First-principles data

formula  symmetry  case  method  remark  density of states within about 0.4 eV of the Fermi level [states/eV per atom]
TiPt2Se6  P-3m1  neutral Ti vacancy, 36-atom cell  PBE+D3(BJ)  doubtful: the average over energy may be far from the value at the Fermi level itself, and can even change the other way  0.299
TaSiC2  P-4m2  -  BLYP  -  0.537
Ti2Sn2S7Te  Pm  -  PBE+D3(BJ)  doubtful  0.166
Hf2NbTi2C5  R3m  -  DFT (PBE)  -  0.222